{"compound": "melt-quenched amorphous InGaZnO4 (quench rate 270 K/ps)", "system": "O atom (bonded to 2 In and 1 Zn; 2.84 Å from the defect) at an O vacancy (charge +2; the missing O was bonded to 1 In, 2 Ga and 1 Zn; nearest metals Ga at 2.1 Å, In at 2.2 Å, Ga at 2.3 Å, Zn at 2.4 Å and Ga at 3.6 Å)", "method": "DFT (r2SCAN)", "remark": "such values missed their lab check; a learned potential made the glass", "oxygen-17 quadrupolar coupling C_Q [MHz]": 5.38, "electric-field-gradient (EFG) asymmetry η": 0.88}